Within r2SCAN, LiBa2Fe2N3 (space group C2/c) is found to have a net spin moment of 0.00 μB per atom.